First-principles data

HSE06+D3(BJ) gives HfZrTaTe₂Se₄ in #8 a computed band gap of 0.0 eV.